Calculated properties

| Crystal | Symmetry | Case | Functional | Remark | Result |
|---|---|---|---|---|---|
| Cd2RbBO3Cl2 | R32 | - | r2SCAN+D4 | - | volume 25.1 Å³/atom |
| Ir2RuW | I-4m2 | - | TASK | - | density of states within about 0.2 eV of the Fermi level 0.655 states/eV per atom; mean Fermi velocity 5.127 10⁵ m/s |
| ZrCdAg2S4 | I-42m | (100) plane strained biaxially by -0.5% | r²SCAN | - | volume 24.6 Å³/atom |
| TlK2CsCl4 | P2/m | +2.4% (001) biaxial strain, out-of-plane dimension fixed | r2SCAN+SOC | - | energy relative to the unstrained cell 4.482 meV/atom; mean in-plane stress, positive in tension 0.825 GPa |
| NaLiSO4 | I-4 | - | r2SCAN+D3(BJ) | - | static permittivity 4.3 |
| NiAs-type CrTe | P63/mmc | - | r²SCAN | doubtful | mean Fermi velocity 4.007 10⁵ m/s |
| ordered SrGa1.5Al2.5 | P-4m2 | - | optB88-vdW | doubtful: it includes the strain energy of another functional's geometry | energy of formation -0.39 eV/atom |
| Pt2HfSe5Te | Cm | - | HSE06+D3(BJ) | - | calculated smallest direct gap 0.726 eV; hole mass (harmonic mean over directions) 0.488 m_e |
| BaMgZnGa2 | F222 | - | PBEsol+D3(BJ) | - | volume 21.9 Å³/atom |
| CdSiN2 | I-42d | at 5 GPa | LDA | without LO-TO splitting | top optical phonon 934 cm-1 |
| AlAg6Mg | P4/mmm | - | GGA-PBEsol | - | phonon-limited resistivity at 300 K 5.5 μΩ cm |
| Ta3ZrGe2 | I4mm | - | GGA-PBEsol | - | resistivity times mean free path, ρλ (in the basal plane) 16.46 10⁻¹⁶ Ω m²; resistivity times mean free path, ρλ (along c) 35.49 10⁻¹⁶ Ω m²; Poisson's ratio (Hill average) 0.335 |
| CuNb2 | P4/nmm | at the lattice parameters of Nb2Au | r2SCAN+SOC | - | density of states within about 0.2 eV of the Fermi level 0.787 states/eV per atom |
| Al3Mo2 | Fdd2 | - | r²SCAN | - | volume 15.0 Å³/atom |
| AgCaSr2 | P4mm | - | r2SCAN+rVV10 | - | volume 38.2 Å³/atom |
| AlCr2B2 | Cmmm | - | HSE | - | volume 9.1 Å³/atom |
| AuRbH3 | I4/mmm | - | r²SCAN | - | density 5.831 g/cm³; mean distance to the nearest neighbour 1.938 Å; lattice constant a 6.104 Å; lattice constant c 8.726 Å; mean distance from Rb to its 12 nearest neighbours 3.107 Å |
| PbSrCs2Cl6 | Fm-3m | - | HSE | - | volume 37.1 Å³/atom |
| NaKRbSb | P63mc | - | HSE | - | calculated smallest direct gap 0.859 eV |
| Ba2SeS2 | C2/m | - | GGA-PBEsol | - | energy of formation -1.71 eV/atom |
| Mo3Ge2Si4 | C222 | at the lattice parameters of Ta3Ge2Si4 | r²SCAN | doubtful: the gap is so narrow that the bands may be crossed or inverted | calculated band gap 0.09 eV |
| Rb4Pd2Se3S | Cm | - | GGA-PBEsol | doubtful | static permittivity 9.9 |
| CuZnPtHf | I-4m2 | - | PET-MAD-S 1.6 (machine-learned potential) | - | volume 15.3 Å³/atom |
| Mg2ZnY2Mn | I4mm | - | HSE | - | volume 23.5 Å³/atom |
| InAlCdGeSbAs3 | P1 | - | LDA | - | energy of formation -0.15 eV/atom |
| In2Hg2Sr | I4/mmm | at the lattice parameters of SrHg2Al2 | GGA-PBEsol | - | lowest optical phonon at the zone centre (negative if imaginary) 42.44 cm⁻¹ |
| Pt2YCa | P4/mmm | uniaxial [001] strain of -0.75% | LDA | - | calculated band gap 0.00 eV |
| InSBr | Pmn21 | - | r2SCAN+D3(BJ) | without LO-TO splitting | top optical phonon 315 cm-1 |
| BiYLi2Te4 | P2/m | - | r²SCAN | doubtful | mean electron mass 0.28 m_e |
| L11 PtCu | R-3m | at 3 GPa | r²SCAN | - | change in volume -1.326 % |
| GaSb2BP4 | Pm | - | evGW0@r2SCAN | - | calculated band gap 1.60 eV |
| HfSi3CGe3 | R3m | - | GGA-PBEsol | - | bulk modulus 97 GPa |